{"formula": "bare (110) face of tungsten", "case": "reaction MoO2(acac)2 → MoO(acac)2* + O* (MoO2(acac)2 = bis(acetylacetonato)dioxomolybdenum) at a full inhibitor layer of acetylacetone (enol) (bound by Hacac → C5H7O2* + ½ H2; 2.7 per nm²), 1.48 nm² slab cell, gas phase at 10 Pa", "xc": "transition-state theory on optB88-vdW//r²SCAN+rVV10", "remark": "not checked against measurements; from a constrained structure, not a true saddle; other bonds change too; the inhibitors move aside, over an unknown barrier; the top may be a constrained point on the way into the layer; with estimated vibrations", "Arrhenius activation energy of the reaction from the adsorbed state (250 °C) [eV]": 1.01, "log10 of the rate constant of the reaction from the adsorbed state in s⁻¹ (250 °C)": 2.4, "log10 of the reverse rate constant in s⁻¹ (250 °C)": 3.1, "log10 of the forward rate per site in s⁻¹, ignoring the reverse reaction (250 °C)": -2.9}
{"formula": "bare Ru(0001)", "case": "reaction Co(iPr-amd)2 → C16H33CoN4* + H* (by C-H scission; Co(iPr-amd)2 = bis(N,N'-diisopropylacetamidinato)cobalt), 1.57 nm² cell, gas at 10 Pa", "xc": "transition-state theory on rev-vdW-DF2//r²SCAN+rVV10", "remark": "this method missed its lab check on sticking probabilities; the adsorbed molecule has a nearly broken bond", "Arrhenius activation energy of the reaction from the adsorbed state (250 °C) [eV]": 0.32, "log10 of the rate constant of the reaction from the adsorbed state in s⁻¹ (250 °C)": 9.9}
{"formula": "non-crystalline SiO2 with 4.1 surface OH groups per square nanometer", "case": "reaction O-H* + MoCl5 → O-MoCl4* + HCl at a full inhibitor layer of benzoic acid (bound by PhCOOH + OH* → C7H5O2* + H2O; 3.4 per nm²), less one molecule per cell,, 1.45 nm² slab cell, gas phase at 10 Pa", "xc": "transition-state theory on optB88-vdW//r²SCAN+rVV10", "remark": "not checked against measurements; one patch of a glass that a learned potential made; the slab has a lower form; with estimated vibrations", "Arrhenius activation energy of the reaction from the adsorbed state (400 °C) [eV]": 1.77, "log10 of the rate constant of the reaction from the adsorbed state in s⁻¹ (400 °C)": 0.0, "log10 of the reverse rate constant in s⁻¹ (400 °C)": 8.2, "log10 of the reaction probability per collision (400 °C)": -7.5}
{"formula": "non-crystalline HfO2 with 6.7 surface OH groups per square nanometer", "case": "reaction O-H* + ZrCl4 → O-ZrCl3* + HCl at a full inhibitor layer of aniline (bound by aniline + OH* → C6H6N* + H2O; 4.2 per nm²), less one molecule per cell,, 1.19 nm² slab cell, gas phase at 10 Pa", "xc": "transition-state theory on HSE06-D3(BJ)//r²SCAN+rVV10", "remark": "not checked against measurements; one patch of a glass that a learned potential made; with estimated vibrations", "Arrhenius activation energy of the reaction from the adsorbed state (250 °C) [eV]": 1.29, "log10 of the rate constant of the reaction from the adsorbed state in s⁻¹ (250 °C)": 0.6, "log10 of the reverse rate constant in s⁻¹ (250 °C)": 11.1, "log10 of the reaction probability per collision (250 °C)": 0.0}
{"formula": "wurtzite CoO(0001) with 5.7 bridging OH per nm² (a model of cobalt's native oxide), carrying the product of O-H* + Mo(NMe2)4 → O-Mo(NMe2)3* + HNMe2", "case": "reaction Mo(NMe2)3* + H2 → MoH(NMe2)2* + HNMe2, 1.40 nm² slab cell, gas phase at 10 Pa", "xc": "transition-state theory on optB88-vdW//r²SCAN+rVV10", "remark": "not checked against measurements; a higher saddle may lie on the way; the precursor's own reaction is doubtful; the reference surface relaxed to a lower form; this method nearly closes the oxide's gap", "Arrhenius activation energy of the reaction from the adsorbed state (250 °C) [eV]": 0.60, "log10 of the rate constant of the reaction from the adsorbed state in s⁻¹ (250 °C)": 5.4, "log10 of the reaction probability per collision (250 °C)": -7.7}
{"formula": "amorphous Si3N4 with 4.3 NH2 and 4.3 NH per nm², carrying the product of N-H* + Ru(cymene)(chd) → N-Ru(cymene)(chd·H)*", "case": "reaction Ru(cymene)(chd·H)* + H2 → Ru(chd·H)(H2)* + cymene (with the co-reactant's H-H bond parted), 1.16 nm² slab cell, gas phase at 10 Pa", "xc": "transition-state theory on HSE06-D3(BJ)//r²SCAN+rVV10", "remark": "not checked against measurements; a lower path may exist; crowded by its periodic images; its edge-sharing tetrahedra may be unusually reactive; one patch of a glass that a learned potential made; the reference surface relaxed to a lower form; the saddle covers only part of the step; the slab has a lower form; the surface rearranged as it relaxed; with estimated vibrations", "Arrhenius activation energy of the reaction from the adsorbed state (250 °C) [eV]": 0.85, "log10 of the rate constant of the reaction from the adsorbed state in s⁻¹ (250 °C)": 3.3, "log10 of the reverse rate constant in s⁻¹ (250 °C)": 1.6, "log10 of the reaction probability per collision (250 °C)": -10.2}
{"formula": "a-TiO2 substrate with 4.1 OH per nm² after the Ru(PhEt)(Et-chd) precursor has reacted with a surface O-H group to give bound O-Ru(PhEt)(Et-chd·H)", "case": "reaction Ru(PhEt)(Et-chd·H)* + H2 → RuH(PhEt)(Et-chd·H)* + H* (with that H on an atom that held the fragment), 1.46 nm² slab cell, gas phase at 10 Pa", "xc": "transition-state theory on HSE06-D3(BJ)//r²SCAN+rVV10", "remark": "not checked against measurements; a lower path may exist; one patch of a glass that a learned potential made; the precursor's own reaction is doubtful; with estimated vibrations", "Arrhenius activation energy of the reaction from the adsorbed state (250 °C) [eV]": 1.16, "log10 of the forward rate per site in s⁻¹, ignoring the reverse reaction (250 °C)": -6.7}
{"formula": "bare TiN(100)", "case": "reaction [C4H9S]* + InMe3 → Me* + [C4H9S]InMe2 (InMe3 = trimethylindium) at a full inhibitor layer of butanethiol (bound by BuSH → C4H9S* + ½ H2; 5.6 per nm²), less one molecule per cell,, 1.78 nm² cell, gas at 10 Pa", "xc": "transition-state theory on rev-vdW-DF2//r²SCAN+rVV10", "remark": "not checked against measurements; from a constrained structure, not a true saddle; its electronic state is in doubt; the products lie above the transition state; the reference layer relaxed to a lower form; the top may be a constrained point on the way into the layer; with estimated vibrations", "Arrhenius activation energy of the reaction from the adsorbed state (250 °C) [eV]": 0.56, "log10 of the rate constant of the reaction from the adsorbed state in s⁻¹ (250 °C)": 5.8}
{"formula": "bare (0001) face of cobalt", "case": "reaction Ru(PhEt)(Et-chd) → Ru(Et-chd)* + PhEt* (Ru(PhEt)(Et-chd) = (1-ethyl-1,4-cyclohexadiene)(ethylbenzene)ruthenium), 1.47 nm² slab cell, gas phase at 10 Pa", "xc": "transition-state theory on rev-vdW-DF2//r²SCAN+rVV10", "remark": "this method missed its lab check on sticking probabilities; from a constrained structure, not a true saddle; the adsorbed molecule has a nearly broken bond; with estimated vibrations", "Arrhenius activation energy of the reaction from the adsorbed state (250 °C) [eV]": 0.44, "log10 of the rate constant of the reaction from the adsorbed state in s⁻¹ (250 °C)": 10.5}
{"formula": "Cu2O(100) with 5.6 bridging OH per nm² (a model of copper's native oxide), carrying the product of Ru(C6H6)(chd) → C12H13Ru* + H* (by C-H scission, and then H2O leaves to the gas, taking the surface's OH with it)", "case": "reaction Ru(chd)(C6H5)* + H2 → Ru(C6H5)(H2)* + chd (with the co-reactant's H-H bond parted), 1.43 nm² cell, gas at 10 Pa", "xc": "transition-state theory on r²SCAN+rVV10", "remark": "not checked against measurements; a higher saddle may lie on the way; a lower path may exist; an unconfirmed saddle; the precursor's own reaction is doubtful; the saddle may be that of another motion; with estimated vibrations", "Arrhenius activation energy of the reaction from the adsorbed state (250 °C) [eV]": 1.19, "log10 of the prefactor of the reaction from the adsorbed state in s⁻¹ (250 °C)": 12.2, "log10 of the rate constant of the reaction from the adsorbed state in s⁻¹ (250 °C)": 0.7, "log10 of the reverse rate constant in s⁻¹ (250 °C)": 6.5, "log10 of the reaction probability per collision (250 °C)": -12.4}
{"formula": "bare Mo(110)", "case": "reaction [C4H9S]* + InCp → C5H5* + [C4H9S]In (InCp = (cyclopentadienyl)indium) at a full inhibitor layer of butanethiol (bound by BuSH → C4H9S* + ½ H2; 5.9 per nm²), 1.54 nm² cell, gas at 10 Pa", "xc": "transition-state theory on r²SCAN+rVV10", "remark": "not checked against measurements; a higher saddle may lie on the way; an unconfirmed saddle; with estimated vibrations", "Arrhenius activation energy of the reaction from the adsorbed state (250 °C) [eV]": 2.17, "log10 of the prefactor of the reaction from the adsorbed state in s⁻¹ (250 °C)": 11.7, "log10 of the rate constant of the reaction from the adsorbed state in s⁻¹ (250 °C)": -9.1, "log10 of the reaction probability per collision (250 °C)": -23.6}
{"formula": "Si(110) slab with one H adsorbed on each Si atom of the top layer", "case": "reaction Si-H* + Ge2H6 → Si-GeH3* + GeH4, 1.25 nm² slab cell, gas phase at 10 Pa", "xc": "transition-state theory on ωB97M-V//r²SCAN+rVV10", "remark": "r2SCAN+rVV10 missed its lab check on sticking probabilities; a lower path may exist; with estimated vibrations", "Arrhenius activation energy of the reaction from the adsorbed state (250 °C) [eV]": 2.78, "log10 of the rate constant of the reaction from the adsorbed state in s⁻¹ (250 °C)": -14.7, "log10 of the reaction probability per collision (250 °C)": -28.0}
{"formula": "bare (111) face of copper", "case": "reaction HfCp(NMe2)3 → C11H22HfN3* + H* (by C-H scission; HfCp(NMe2)3 = (cyclopentadienyl)tris(dimethylamido)hafnium) at a full inhibitor layer of isopropanol (bound by iPrOH → C3H7O* + ½ H2; 3.4 per nm²), 1.48 nm² slab cell, gas phase at 10 Pa", "xc": "transition-state theory on rev-vdW-DF2//r²SCAN+rVV10", "remark": "not checked against measurements; the inhibitors move aside, over an unknown barrier; with estimated vibrations", "Arrhenius activation energy of the reaction from the adsorbed state (250 °C) [eV]": 1.11, "log10 of the rate constant of the reaction from the adsorbed state in s⁻¹ (250 °C)": 2.1, "log10 of the reaction probability per collision (250 °C)": -12.5}
{"formula": "hydroxylated monoclinic ZrO2(-111) facet bearing 4.5 bridging OH groups per square nanometer", "case": "reaction C2H5O* + H2O → EtOH + OH* at a full inhibitor layer of ethanol (bound by EtOH + OH* → C2H5O* + H2O; 4.5 per nm²), 1.33 nm² slab cell, gas phase at 10 Pa", "xc": "transition-state theory on r²SCAN+rVV10", "remark": "this method missed its lab check on layers' densities and losses; a lower path may exist", "Arrhenius activation energy of the reaction from the adsorbed state (250 °C) [eV]": 0.84, "log10 of the prefactor of the reaction from the adsorbed state in s⁻¹ (250 °C)": 12.9, "log10 of the rate constant of the reaction from the adsorbed state in s⁻¹ (250 °C)": 4.8, "log10 of the reaction probability per collision (250 °C)": -1.8}
{"formula": "bare W-terminated (0001) surface of WC", "case": "reaction Hf(NMe2)4 → C8H23HfN4* + H* (by C-H scission; Hf(NMe2)4 = tetrakis(dimethylamido)hafnium) at a full inhibitor layer of aniline (bound by aniline → C6H6N* + ½ H2; 3.4 per nm²), less one molecule per cell,, 0.88 nm² slab cell, gas phase at 10 Pa", "xc": "transition-state theory on rev-vdW-DF2//r²SCAN+rVV10", "remark": "not checked against measurements; crowded by its periodic images; the layer has a lower form; with estimated vibrations", "Arrhenius activation energy of the reaction from the adsorbed state (250 °C) [eV]": 0.24, "log10 of the rate constant of the reaction from the adsorbed state in s⁻¹ (250 °C)": 6.0}
{"formula": "bare (111) face of rhodium", "case": "reaction Ru(tmm)(CO)3 → C7H5O3Ru* + H* (by C-H scission; Ru(tmm)(CO)3 = tricarbonyl(trimethylenemethane)ruthenium) at a full inhibitor layer of aniline (bound by aniline → C6H6N* + ½ H2; 3.0 per nm²), less one molecule per cell,, 0.99 nm² slab cell, gas phase at 10 Pa", "xc": "transition-state theory on optB88-vdW//r²SCAN+rVV10", "remark": "not checked against measurements; its electronic state is in doubt; r2SCAN+rVV10's magnetism here may be an artefact; with estimated vibrations", "Arrhenius activation energy of the reaction from the adsorbed state (250 °C) [eV]": 0.67, "log10 of the rate constant of the reaction from the adsorbed state in s⁻¹ (250 °C)": 4.9, "log10 of the reverse rate constant in s⁻¹ (250 °C)": 7.2, "log10 of the reaction probability per collision (250 °C)": -5.5}
{"formula": "bare (111) face of iridium", "case": "reaction [C4H9S]* + HfCl4 → Cl* + [C4H9S]HfCl3 at a full inhibitor layer of butanethiol (bound by BuSH → C4H9S* + ½ H2; 5.7 per nm²), less one molecule per cell,, 1.59 nm² slab cell, gas phase at 10 Pa", "xc": "transition-state theory on rev-vdW-DF2//r²SCAN+rVV10", "remark": "not checked against measurements; from a constrained structure, not a true saddle; the top may be a constrained point on the way into the layer; with estimated vibrations", "Arrhenius activation energy of the reaction from the adsorbed state (250 °C) [eV]": 1.63, "log10 of the rate constant of the reaction from the adsorbed state in s⁻¹ (250 °C)": -2.2, "log10 of the reaction probability per collision (250 °C)": -14.0}
{"formula": "amorphous WO3 with 4.1 OH per nm² (a model of tungsten's native oxide)", "case": "reaction O-H* + Mo(MeCp)(CO)2(NO) → O-Mo(CO)2(NO)* + MeCpH (Mo(MeCp)(CO)2(NO) = dicarbonyl(methylcyclopentadienyl)(nitrosyl)molybdenum), 1.46 nm² cell, gas at 10 Pa", "xc": "transition-state theory on rev-vdW-DF2//r²SCAN+rVV10", "remark": "this method missed its lab check on sticking probabilities; a lower path may exist; one patch of a glass that a learned potential made", "Arrhenius activation energy of the reaction from the adsorbed state (250 °C) [eV]": 0.73, "log10 of the rate constant of the reaction from the adsorbed state in s⁻¹ (250 °C)": 5.6, "log10 of the reverse rate constant in s⁻¹ (250 °C)": 9.3, "log10 of the reaction probability per collision (250 °C)": -6.2}
{"formula": "amorphous Al2O3 with 7.2 OH per nm²", "case": "reaction O-H* + MoO2Cl2 → O-MoO2Cl* + HCl at a full inhibitor layer of (dimethylamino)dimethyl(3,3,3-trifluoropropyl)silane (bound by SiMe2(C2H4CF3)(NMe2) + H* → SiC5H10F3* + C2H7N; 1.8 per nm²), less one molecule per cell,, 1.11 nm² cell, gas at 10 Pa", "xc": "transition-state theory on ωB97M-V//r²SCAN+rVV10", "remark": "not checked against measurements; one patch of a glass that a learned potential made; the slab has a lower form; with estimated vibrations", "Arrhenius activation energy of the reaction from the adsorbed state (400 °C) [eV]": 0.98, "log10 of the rate constant of the reaction from the adsorbed state in s⁻¹ (400 °C)": 5.9, "log10 of the reverse rate constant in s⁻¹ (400 °C)": 10.0, "log10 of the reaction probability per collision (400 °C)": -1.1}
{"formula": "disordered RuO2/Ru(0001) with 3.8 OH nm⁻², a stand-in for ruthenium's native oxide", "case": "reaction O-H* + Ti(NMe2)4 → O-Ti(NMe2)3* + HNMe2 (Ti(NMe2)4 = tetrakis(dimethylamido)titanium), 1.57 nm² slab cell, gas phase at 10 Pa", "xc": "transition-state theory on r²SCAN+rVV10", "remark": "this method missed its lab check on sticking probabilities; a structure isn't fully relaxed; includes a change of the surface's moments; includes a rearrangement of the surface; one patch of a glass that a learned potential made", "Arrhenius activation energy of the reaction from the adsorbed state (250 °C) [eV]": 0.39, "log10 of the prefactor of the reaction from the adsorbed state in s⁻¹ (250 °C)": 12.4, "log10 of the rate constant of the reaction from the adsorbed state in s⁻¹ (250 °C)": 8.6}
{"formula": "bare NiAl(110)", "case": "reaction Ru(EtCp)2 → C14H17Ru* + H* (by C-H scission; Ru(EtCp)2 = bis(ethylcyclopentadienyl)ruthenium) at a full inhibitor layer of butanethiol (bound by BuSH → C4H9S* + ½ H2; 6.5 per nm²), 0.92 nm² cell, gas at 10 Pa", "xc": "transition-state theory on rev-vdW-DF2//r²SCAN+rVV10", "remark": "not checked against measurements; a surface atom is drawn up, over an unknown barrier; an inhibitor lifts off the surface, over an unknown barrier; crowded by its periodic images; from a constrained structure, not a true saddle; includes a rearrangement of the surface; its electronic state is in doubt; with estimated vibrations", "Arrhenius activation energy of the reaction from the adsorbed state (250 °C) [eV]": 3.22, "log10 of the rate constant of the reaction from the adsorbed state in s⁻¹ (250 °C)": -17.0}